crystal	space group	system	functional	mean outward shift of the defect site's first shell of neighbours [Å]	largest shift of a host atom [Å]
ordered In0.5Al0.5Sb	P-4m2	neutral Sb_Al, 32-atom cell	r2SCAN	0.267	0.268